compound & space group & functional & remark & result \\
\hline
triclinic Hf2 Mo1 O6 & P-1 & Boltzmann equation in r²SCAN+U & without scattering by spins & ratio of the best direction's lattice thermal conductivity to the worst's at 300 K by the Boltzmann equation in r2SCAN+U 1.67; lattice thermal conductivity in its worst direction at 300 K by the Boltzmann equation in r2SCAN+U 15.01 W/(m K); mean lattice thermal conductivity at 300 K by the Boltzmann equation in r2SCAN+U 19.37 W/(m K) \\
monoclinic Mo2 O12 Y5 & C2 & Boltzmann equation in r²SCAN+U & without scattering by spins & ratio of the best direction's lattice thermal conductivity to the worst's at 300 K by the Boltzmann equation in r2SCAN+U 1.29; lattice thermal conductivity in its worst direction at 300 K by the Boltzmann equation in r2SCAN+U 1.74 W/(m K); mean lattice thermal conductivity in r2SCAN+U at 300 K 1.96 W/(m K) \\
Ca2CuNi2V3O12 & Iba2 & Boltzmann equation in r²SCAN+U & without scattering by spins & ratio of the best direction's lattice thermal conductivity to the worst's at 300 K by the Boltzmann equation in r2SCAN+U 1.16; lattice thermal conductivity in its worst direction at 300 K by the Boltzmann equation in r2SCAN+U 1.87 W/(m K); mean lattice thermal conductivity at 300 K by the Boltzmann equation in r2SCAN+U 1.97 W/(m K) \\
Mg30NiCrO32 & P4/mmm & Boltzmann equation in r²SCAN+U & without scattering by spins & ratio of the best direction's lattice thermal conductivity to the worst's at 300 K by the Boltzmann equation in r2SCAN+U 1.06; lattice thermal conductivity in its worst direction at 300 K by the Boltzmann equation in r2SCAN+U 22.21 W/(m K); mean lattice thermal conductivity in r2SCAN+U at 300 K 23.1 W/(m K) \\
rhombohedral Mg3 O4 V1 & R-3m & Boltzmann equation in r²SCAN+U & without scattering by spins & ratio of the best direction's lattice thermal conductivity to the worst's at 300 K by the Boltzmann equation in r2SCAN+U 1.53; lattice thermal conductivity in its worst direction at 300 K by the Boltzmann equation in r2SCAN+U 21.30 W/(m K); mean lattice thermal conductivity in r2SCAN+U at 300 K 28.8 W/(m K) \\
triclinic Cu11 O24 Y6 & P-1 & Boltzmann equation in r²SCAN+U & without scattering by spins & ratio of the best direction's lattice thermal conductivity to the worst's at 300 K by the Boltzmann equation in r2SCAN+U 1.38; lattice thermal conductivity in its worst direction at 300 K by the Boltzmann equation in r2SCAN+U 9.78 W/(m K); mean lattice thermal conductivity in r2SCAN+U at 300 K 11.65 W/(m K) \\
monoclinic Co1 O4 Pb1 Si1 & P2_1 & Boltzmann equation in r²SCAN+U & without scattering by spins & ratio of the best direction's lattice thermal conductivity to the worst's at 300 K by the Boltzmann equation in r2SCAN+U 1.36; lattice thermal conductivity in its worst direction at 300 K by the Boltzmann equation in r2SCAN+U 0.88 W/(m K); mean lattice thermal conductivity at 300 K by the Boltzmann equation in r2SCAN+U 1.06 W/(m K) \\
monoclinic O6 Si2 W1 & C2/c & Boltzmann equation in r²SCAN+U & without scattering by spins & ratio of the best direction's lattice thermal conductivity to the worst's at 300 K by the Boltzmann equation in r2SCAN+U 1.89; lattice thermal conductivity in its worst direction at 300 K by the Boltzmann equation in r2SCAN+U 4.12 W/(m K); mean lattice thermal conductivity at 300 K by the Boltzmann equation in r2SCAN+U 5.64 W/(m K); mean lattice thermal conductivity in r2SCAN+U at 300 K in grains of 20 nm 3.1 W/(m K) \\
monoclinic Na2 Ni1 O4 Pb1 & C2/c & Boltzmann equation in r²SCAN+U & without scattering by spins & ratio of the best direction's lattice thermal conductivity to the worst's at 300 K by the Boltzmann equation in r2SCAN+U 1.64; lattice thermal conductivity in its worst direction at 300 K by the Boltzmann equation in r2SCAN+U 3.38 W/(m K); mean lattice thermal conductivity in r2SCAN+U at 300 K 4.47 W/(m K) \\
LaCrTeO6 & P-31c & Boltzmann equation in r²SCAN+U & without scattering by spins & ratio of the best direction's lattice thermal conductivity to the worst's at 300 K by the Boltzmann equation in r2SCAN+U 1.37; lattice thermal conductivity in its worst direction at 300 K by the Boltzmann equation in r2SCAN+U 6.27 W/(m K); mean lattice thermal conductivity in r2SCAN+U at 300 K 7.80 W/(m K) \\
trigonal O9 Ta2 V4 & P3c1 & Boltzmann equation in r²SCAN+U & without scattering by spins & ratio of the best direction's lattice thermal conductivity to the worst's at 300 K by the Boltzmann equation in r2SCAN+U 1.06; lattice thermal conductivity in its worst direction at 300 K by the Boltzmann equation in r2SCAN+U 11.97 W/(m K); mean lattice thermal conductivity at 300 K by the Boltzmann equation in r2SCAN+U 12.21 W/(m K); mean lattice thermal conductivity in r2SCAN+U at 300 K in grains of 50 nm 4.3 W/(m K) \\
monoclinic O6 Sr1 W2 & C2/m & Boltzmann equation in r²SCAN+U & without scattering by spins & ratio of the best direction's lattice thermal conductivity to the worst's at 300 K by the Boltzmann equation in r2SCAN+U 1.93; lattice thermal conductivity in its worst direction at 300 K by the Boltzmann equation in r2SCAN+U 3.01 W/(m K); mean lattice thermal conductivity in r2SCAN+U at 300 K 4.69 W/(m K) \\
triclinic Cr1 Mg2 O8 Ta2 & P-1 & Boltzmann equation in r²SCAN+U & without scattering by spins & ratio of the best direction's lattice thermal conductivity to the worst's at 300 K by the Boltzmann equation in r2SCAN+U 1.90; lattice thermal conductivity in its worst direction at 300 K by the Boltzmann equation in r2SCAN+U 3.02 W/(m K); mean lattice thermal conductivity at 300 K by the Boltzmann equation in r2SCAN+U 4.44 W/(m K); mean lattice thermal conductivity in r2SCAN+U at 300 K in grains of 20 nm 2.2 W/(m K) \\
monoclinic WO2 & - & Boltzmann equation in r²SCAN+U & without scattering by spins & ratio of the best direction's lattice thermal conductivity to the worst's at 300 K by the Boltzmann equation in r2SCAN+U 1.79; lattice thermal conductivity in its worst direction at 300 K by the Boltzmann equation in r2SCAN+U 14.15 W/(m K); mean lattice thermal conductivity in r2SCAN+U at 300 K 21.4 W/(m K) \\
monoclinic Al1 Mo1 O3 & P2_1/m & Boltzmann equation in r²SCAN+U & without scattering by spins & ratio of the best direction's lattice thermal conductivity to the worst's at 300 K by the Boltzmann equation in r2SCAN+U 2.67; lattice thermal conductivity in its worst direction at 300 K by the Boltzmann equation in r2SCAN+U 16.61 W/(m K); mean lattice thermal conductivity in r2SCAN+U at 300 K 29.2 W/(m K) \\
triclinic In1 Mn1 O6 Rb6 & P-1 & Boltzmann equation in r²SCAN+U & without scattering by spins & ratio of the best direction's lattice thermal conductivity to the worst's at 300 K by the Boltzmann equation in r2SCAN+U 1.66; lattice thermal conductivity in its worst direction at 300 K by the Boltzmann equation in r2SCAN+U 0.55 W/(m K); mean lattice thermal conductivity in r2SCAN+U at 300 K 0.71 W/(m K) \\
monoclinic Ca1 Cu1 O6 Pt2 & C2/m & Boltzmann equation in r²SCAN+U & without scattering by spins & ratio of the best direction's lattice thermal conductivity to the worst's at 300 K by the Boltzmann equation in r2SCAN+U 3.27; lattice thermal conductivity in its worst direction at 300 K by the Boltzmann equation in r2SCAN+U 5.21 W/(m K); mean lattice thermal conductivity in r2SCAN+U at 300 K 12.8 W/(m K) \\
tetragonal Mg1 Ni1 O2 & I4_1/amd & Boltzmann equation in r²SCAN+U & without scattering by spins & ratio of the best direction's lattice thermal conductivity to the worst's at 300 K by the Boltzmann equation in r2SCAN+U 1.06; lattice thermal conductivity in its worst direction at 300 K by the Boltzmann equation in r2SCAN+U 35.87 W/(m K); mean lattice thermal conductivity at 300 K by the Boltzmann equation in r2SCAN+U 37.19 W/(m K); mean lattice thermal conductivity in r2SCAN+U at 300 K in grains of 20 nm 7.4 W/(m K) \\
monoclinic Ba2 Cu2 O10 Pt1 Sr1 Y2 & C2/m & Boltzmann equation in r²SCAN+U & without scattering by spins & ratio of the best direction's lattice thermal conductivity to the worst's at 300 K by the Boltzmann equation in r2SCAN+U 1.53; lattice thermal conductivity in its worst direction at 300 K by the Boltzmann equation in r2SCAN+U 2.93 W/(m K); mean lattice thermal conductivity in r2SCAN+U at 300 K 3.87 W/(m K) \\
rhombohedral Ca1 O2 V1 & R-3m & Boltzmann equation in r²SCAN+U & without scattering by spins & ratio of the best direction's lattice thermal conductivity to the worst's at 300 K by the Boltzmann equation in r2SCAN+U 1.23; lattice thermal conductivity in its worst direction at 300 K by the Boltzmann equation in r2SCAN+U 26.99 W/(m K); mean lattice thermal conductivity in r2SCAN+U at 300 K 31.05 W/(m K) \\
orthorhombic Ni3 O4 & Cmmm & Boltzmann equation in r²SCAN+U & without scattering by spins & ratio of the best direction's lattice thermal conductivity to the worst's at 300 K by the Boltzmann equation in r2SCAN+U 2.04; lattice thermal conductivity in its worst direction at 300 K by the Boltzmann equation in r2SCAN+U 17.40 W/(m K); mean lattice thermal conductivity in r2SCAN+U at 300 K 23.74 W/(m K) \\
CuBe2CoO4 & I-4 & Boltzmann equation in r²SCAN+U & without scattering by spins & ratio of the best direction's lattice thermal conductivity to the worst's at 300 K by the Boltzmann equation in r2SCAN+U 1.12; lattice thermal conductivity in its worst direction at 300 K by the Boltzmann equation in r2SCAN+U 10.90 W/(m K); mean lattice thermal conductivity in r2SCAN+U at 300 K 11.7 W/(m K) \\
kusachiite (Bi2CuO4) & - & Boltzmann equation in r²SCAN+U & without scattering by spins & ratio of the best direction's lattice thermal conductivity to the worst's at 300 K by the Boltzmann equation in r2SCAN+U 1.23; lattice thermal conductivity in its worst direction at 300 K by the Boltzmann equation in r2SCAN+U 4.64 W/(m K); mean lattice thermal conductivity in r2SCAN+U at 300 K 4.99 W/(m K) \\
monoclinic Hf1 O8 V3 & Pc & Boltzmann equation in r²SCAN+U & without scattering by spins & ratio of the best direction's lattice thermal conductivity to the worst's at 300 K by the Boltzmann equation in r2SCAN+U 1.25; lattice thermal conductivity in its worst direction at 300 K by the Boltzmann equation in r2SCAN+U 2.48 W/(m K); mean lattice thermal conductivity in r2SCAN+U at 300 K 2.70 W/(m K) \\
CuGeO3 & P21/c & Boltzmann equation in r²SCAN+U & without scattering by spins & ratio of the best direction's lattice thermal conductivity to the worst's at 300 K by the Boltzmann equation in r2SCAN+U 1.52; lattice thermal conductivity in its worst direction at 300 K by the Boltzmann equation in r2SCAN+U 9.63 W/(m K); mean lattice thermal conductivity in r2SCAN+U at 300 K 11.62 W/(m K) \\
Cu2V2O7 & P-1 & Boltzmann equation in r²SCAN+U & without scattering by spins & ratio of the best direction's lattice thermal conductivity to the worst's at 300 K by the Boltzmann equation in r2SCAN+U 1.69; lattice thermal conductivity in its worst direction at 300 K by the Boltzmann equation in r2SCAN+U 2.22 W/(m K); mean lattice thermal conductivity in r2SCAN+U at 300 K 2.77 W/(m K) \\
Ni2Ge3O8 & C2/m & Boltzmann equation in r²SCAN+U & without scattering by spins & ratio of the best direction's lattice thermal conductivity to the worst's at 300 K by the Boltzmann equation in r2SCAN+U 1.69; lattice thermal conductivity in its worst direction at 300 K by the Boltzmann equation in r2SCAN+U 13.66 W/(m K); mean lattice thermal conductivity in r2SCAN+U at 300 K 18.6 W/(m K) \\
Cu5V2O8 & P21/c & Boltzmann equation in r²SCAN+U & without scattering by spins & ratio of the best direction's lattice thermal conductivity to the worst's at 300 K by the Boltzmann equation in r2SCAN+U 2.30; lattice thermal conductivity in its worst direction at 300 K by the Boltzmann equation in r2SCAN+U 1.12 W/(m K); mean lattice thermal conductivity in r2SCAN+U at 300 K 1.83 W/(m K) \\
hexagonal B1 O3 W1 & P6_322 & Boltzmann equation in r²SCAN+U & without scattering by spins & ratio of the best direction's lattice thermal conductivity to the worst's at 300 K by the Boltzmann equation in r2SCAN+U 1.07; lattice thermal conductivity in its worst direction at 300 K by the Boltzmann equation in r2SCAN+U 27.15 W/(m K); mean lattice thermal conductivity at 300 K by the Boltzmann equation in r2SCAN+U 27.83 W/(m K); mean lattice thermal conductivity in r2SCAN+U at 300 K in grains of 20 nm 6.5 W/(m K) \\
Ca2Cu3O5 & Cmmm & Boltzmann equation in r²SCAN+U & without scattering by spins & ratio of the best direction's lattice thermal conductivity to the worst's at 300 K by the Boltzmann equation in r2SCAN+U 1.49; lattice thermal conductivity in its worst direction at 300 K by the Boltzmann equation in r2SCAN+U 5.27 W/(m K); mean lattice thermal conductivity at 300 K by the Boltzmann equation in r2SCAN+U 6.33 W/(m K); mean lattice thermal conductivity in r2SCAN+U at 300 K in grains of 50 nm 4.9 W/(m K) \\
NiAu2GeO4 & P2/m & Boltzmann equation in r²SCAN+U & without scattering by spins & ratio of the best direction's lattice thermal conductivity to the worst's at 300 K by the Boltzmann equation in r2SCAN+U 1.62; lattice thermal conductivity in its worst direction at 300 K by the Boltzmann equation in r2SCAN+U 14.72 W/(m K); mean lattice thermal conductivity in r2SCAN+U at 300 K 19.16 W/(m K) \\